Calculated properties

According to BEEF-vdW on rev-vdW-DF2 geometries, an ordered monolayer of the alcohol C10H5F17O (R-OH → RO* + ½ H2, R = 1H,1H,2H,2H-perfluorodecyl) on (111) face of bare gold (2.29 molecules per nm², 1 per cell) (remark: this kind of calculation missed its lab check; such changes were mostly too negative; without the herringbone reconstruction) has an overlayer-induced change in work function ΔW of 0.53 eV.
At the optB88-vdW on rev-vdW-DF2 geometries level, an ordered monolayer of the carboxylic acid C9H18O2 (R-COOH → RCOO* + ½ H2, R = octyl) on (110) face of bare copper (5.58 molecules per nm², 1 per cell) (remark: this kind of calculation missed its lab check; such changes were mostly too negative; noisy by about 0.05 eV; a thicker slab binds a little more weakly) shows an overlayer-induced change in work function ΔW of -0.08 eV.
At the r2SCAN+rVV10 on rev-vdW-DF2 geometries level, an ordered monolayer of the carboxylic acid C12H25NO2 (R-COOH → RCOO* + ½ H2, R = 11-aminoundecyl) on (110) face of bare tantalum (3.72 molecules per nm², 2 per cell) (remark: this kind of calculation missed its lab check; such changes were mostly too negative; a carboxylate has bent over, and binds through its carbon too) shows an overlayer-induced change in work function ΔW of -1.51 eV.
According to BEEF-vdW on rev-vdW-DF2 geometries, an ordered monolayer of the alcohol C8H18O (R-OH → RO* + H*, R = octyl, H* on a surface anion) on bare tetragonal SrTiO3(001), SrO-ended (4.95 molecules per nm², 3 per cell) (remark: this kind of calculation missed its lab check; such changes were mostly too negative) has a work function change upon coating (vacuum level shift, no band bending) of 2.00 eV.
At the BEEF-vdW on rev-vdW-DF2 geometries level, an ordered monolayer of the carboxylic acid C13H10O2 (R-COOH → RCOO* + H*, R = biphenyl-4-yl, H* on a surface anion) on adsorbate-free wurtzite-structure ZnO(10-10) (2.98 molecules per nm², 1 per cell) (remark: this kind of calculation missed its lab check; such changes were mostly too negative) shows a work function change upon coating (vacuum level shift, no band bending) of -1.02 eV.
According to optB88-vdW on rev-vdW-DF2 geometries, an ordered monolayer of the carboxylic acid C7H5F9O2 (R-COOH → RCOO* + H*, R = 1H,1H,2H,2H-perfluorohexyl, H* on a surface anion) on adsorbate-free anatase TiO2(101) (2.58 molecules per nm², 1 per cell) (remark: this kind of calculation missed its lab check; such changes were mostly too negative) has a work function change upon coating (vacuum level shift, no band bending) of 0.05 eV.
According to rev-vdW-DF2, an ordered monolayer of the carboxylic acid C9H18O2 (R-COOH → RCOO* + ½ H2, R = octyl) on (0001) face of bare titanium (4.49 molecules per nm², 1 per cell) (remark: this kind of calculation missed its lab check; r2SCAN+rVV10's magnetism here may be an artefact; such changes were mostly too negative; a carboxylate has bent over, and binds through its carbon too; without spin, though the layer may be magnetic) has an overlayer-induced change in work function ΔW of -1.45 eV.
According to BEEF-vdW on rev-vdW-DF2 geometries, an ordered monolayer of the thiol C11H22S (R-SH → RS* + ½ H2, R = undec-10-enyl) on (111) face of bare rhodium (4.02 molecules per nm², 1 per cell) (remark: this kind of calculation missed its lab check; such changes were mostly too negative) has an overlayer-induced change in work function ΔW of -1.15 eV.